zinc blende SiC, C_{Si}–H_{i} complex, 3C host, spin-1/2 center in the 0 charge state, symmetry close to C_3v
functional: HSE
net spin magnetization summed over all C sites: 0.64 electrons
net spin magnetization summed over all H sites: 0.04 electrons
net spin magnetization summed over all Si sites: 0.32 electrons